Crystal & Case & Functional & Al-I distance (bond that the reaction forms) [Å] & Al-I Mayer bond order (bond that the reaction forms) \\
\hline
the reactant complex of the gas-phase ligand exchange MoO2I2 + Al(C2H5)3 → MoO2(C2H5)I + Al(C2H5)2I & singlet & ωB97X-D3(BJ) & 5.21 & 0.00 \\